With optB88-vdW//rev-vdW-DF2, we obtain for CH₃CC* → CH₂CC* + H* on Co/Si-terminated CoSi(100) (remark: the same calculation in rev-vdW-DF2 missed its lab check) a forward barrier Ea,fwd, referenced to the adsorbed reactant of 1.14 eV.
With DD-r²SCAN, we obtain for Br(O) in m-HfO₂ (in its lowest form at each charge) (remark: not checked against measurements) a lowest diagonal component of the elastic dipole tensor in its principal axes, for charge state +1 and a Fermi level at the valence band edge (positive if it swells the crystal) of -1.4 eV, a second-largest principal value of the elastic dipole tensor Pij at q = +1 with the Fermi level at the valence band edge (positive sign for expansion) of 9.1 eV and an elastic dipole tensor, max. principal value (q = +1, EF at VBM, > 0 for expansion) of 29.9 eV.
Calculations on Nᵢ in ordered Hf₀.₅Zr₀.₅O₂ (Pc, no. 7) (polar orthorhombic phase, Hf and Zr in alternate (001) planes, charge -2, spin 1/2, about C1 symmetry, nucleus: N with 1 O at 2.05 Å, 2 Zr at 2.11 to 2.27 Å and 2 Hf at 2.11 to 2.46 Å, part of the defect and with the most spin) with r²SCAN on HSE06 geometries (remark: this charge is never the stable one) yield a ¹⁴N NQCC of 4.60 MHz and an integrated spin magnetization in the atom's Voronoi volume of 0.630 electrons.
Calculations on Naᵢ in c-BN (charge +1) with hybrid DFT (HSE06) yield a Na self-force constant (same in all directions) of 46.3 eV/Å².
With binary-encounter-Bethe (BEB) theory on Hartree-Fock orbitals with an ωB97M-V threshold, we obtain for gaseous Zn(CH2SiMe3)Cl (name: chloro(trimethylsilylmethyl)zinc) (remark: not checked against measurements) an electron-impact ionisation rate coefficient for Maxwellian electrons at kT = 2 eV of 3.5e-16 m³/s, an electron-impact ionisation rate coefficient for Maxwellian electrons at kT = 3 eV of 3.3e-15 m³/s, an electron-impact ionisation rate coefficient for Maxwellian electrons at kT = 5 eV of 2.4e-14 m³/s and an electron-impact ionisation rate coefficient for Maxwellian electrons at kT = 10 eV of 1.3e-13 m³/s.
With DFT (r2SCAN), we obtain for Zn at the coincidence interface of Cu(111) with β-Si3N4(0001) (one solute atom per 0.50 nm², matched at 9:1 surface cells, rotated by 0°, Si3N4 strained by -0.3% and -0.3%) (remark: this method missed its lab check; an idealized interface, with no sites tried inside the Si3N4; the conductor would break within itself first; the fracture surfaces are metastable) a Rice-Wang change in cleavage work per impurity atom (negative when embrittling), impurity left on the Cu side of the cleaved interface of -0.21 eV and a segregation-induced change in ideal work of fracture per unit area, solute ending up on the Cu fracture surface of -0.07 J/m².
With HSE06 (partly with r²SCAN force constants) + T-matrix and Boltzmann transport, we obtain for Sn(Ge) in zinc-blende Ge₀.₅Si₀.₅ (F4̄3m, no. 216) (ordered model, neutral, 1e20 defects/cm³) (remark: the same calculation in r2SCAN missed its lab check; the real, disordered material conducts heat much less well) a mean phonon-defect scattering rate at 0.5 THz (mass perturbation only) of 0.0039 ns⁻¹, a mean phonon-defect scattering rate at 1 THz (mass perturbation only) of 0.073 ns⁻¹, a mean phonon-defect scattering rate at 1.5 THz (mass perturbation only) of 0.50 ns⁻¹, a mean phonon-defect scattering rate at 2 THz (mass perturbation only) of 3.0 ns⁻¹, a mean phonon-defect scattering rate at 3 THz (mass perturbation only) of 32 ns⁻¹ and a mean phonon-defect scattering rate at 4 THz (mass perturbation only) of 17 ns⁻¹.
Calculations on the gas-phase protolysis Si(CH3)3(N(CH3)2) + N2H4 → Si(CH3)2(N(CH3)2)(NHNH2) + CH4 with PBE0-D3(BJ)//ωB97X-D3(BJ) yield an enthalpy change from reactants to products at 298 K of -68.1 kJ mol⁻¹.
Calculations on the reaction O-[C2H6ClSi]* + MoCl5 → O-MoCl4* + [C2H6ClSi]Cl at a full inhibitor layer of dichlorodimethylsilane (bound by SiMe2Cl2 + H* → SiC2H6Cl* + HCl; 3.6 per nm²), less one molecule per cell, on amorphous Al₂O₃ with 7.2 OH/nm² (1.11 nm² cell) with rev-vdW-DF2//r²SCAN+rVV10 (remark: not checked against measurements; an unconfirmed saddle; one patch of a glass that a learned potential made; the slab has a lower form) yield a ΔE‡ relative to the separated reactants of 0.82 eV and a barrier height measured from the adsorbed state of 1.38 eV.
With r²SCAN+rVV10, we obtain for rutile TiO2 with 2 Al for Ti and 1 O vacancy in 16 formula units (lowest arrangement found, (101) film clamped to the lattice of RuO2, space group P1) (remark: not checked against measurements; the rutile cell can't hold a distortion that may lower it; for one orientation of the dopants) a normalised weight w_O at the valence band edge of 0.98, a fractional contribution of titanium to the conduction band edge of 0.95 and a fractional contribution of oxygen to the conduction band edge of 0.05.
With r²SCAN+rVV10, we obtain for In/Ta co-substituted Pca2₁ HfO₂ (In on 6.25% of cation sites, Ta on 6.25% of cation sites) (stress-free, one quasi-random Hf28In2Ta2O64 cell, uniform polarization reversal with the polar and spacer layers swapping roles) (remark: this method missed its lab check; real films switch at far lower fields) an intrinsic switching field from the maximum slope of the energy path, forward of 14.8 MV/cm and a backward intrinsic coercive field (maximum-slope estimate from the switching path) of 14.8 MV/cm.
With HSE06 on r²SCAN+rVV10 geometries, we obtain for lutetium-doped Ga₀.₇₅Sc₀.₂₅N, hexagonal BN-like polymorph with planarity enforced, 12.5% cation-site doping (stress-free, one quasi-random Ga30Sc12Lu6N48 cell) (remark: this method missed its lab check) a calculated band gap (counting any defect levels) of 2.58 eV.
With RPBE ΔSCF on r²SCAN+rVV10 geometries, we obtain for a surface N atom (bonded to 5 Ti, and to Ga of the adsorbate; level with the adsorbate-free surface's top heavy atom) beside intact adsorbed GaMe3 on clean (100)-oriented TiN surface (coverage 0.86 per nm²) (remark: its lab check passed, but had no case like this) a N 1s BE (vs. EF, one-point calibration to experiment) of 397.17 eV and a ΔBE(N 1s) vs. the substrate peak of -0.05 eV.
With PBEsol ΔSCF on r²SCAN+rVV10 geometries, we obtain for a surface N atom (bonded to Si, and to Mo of the adsorbate; accepting an H bond from N; 0.1 Å below the adsorbate-free surface's top heavy atom) beside the adsorbed product of the step N-H* + MoF6 → N-MoF5* + HF on β-Si₃N₄(0001) (6.0 NH₂/nm², 6.0 NH/nm²) (coverage 0.67 per nm²) (remark: its lab check passed, but had no case like this; the product may have lower forms; less sure, as electrons probably drifted into a level that the hole pulls down) a binding energy Eb of the nitrogen 1s level with respect to the vacuum level of the surface without adsorbates (calibrated to one measured line) of 400.66 eV and a ΔBE(N 1s) vs. the substrate peak of 0.11 eV.
Calculations on an O atom (bonded to 1 Ga and 3 Zn; 3.09 Å from the defect) at an O vacancy holding one H (charge +1; as H on metal; the missing O was bonded to 1 Ga and 2 Zn; nearest metals Ga at 1.7 Å, Zn at 2.2 Å, Zn at 2.3 Å, Ga at 3.2 Å and Ga at 3.4 Å) in InGaZnO₄ in the amorphous phase with HSE06 on r²SCAN geometries (remark: such values missed their lab check; a learned potential made the glass) yield a ¹⁷O NMR quadrupolar coupling parameter C_Q of -2.50 MHz.
Calculations on the surface dissociation step NHNH(ad) → 2 NH(ad) on iridium(211) with rev-vdW-DF2 yield a TS bond distance of the cleaving N–N bond of 2.13 Å, an absolute value of the transition-state imaginary frequency, frozen slab of 308 1/cm, a Bader charge on the adsorbate in the transition state (net) of -0.79 e and a ZPE(TS) − ZPE(reactant state) of -0.10 eV.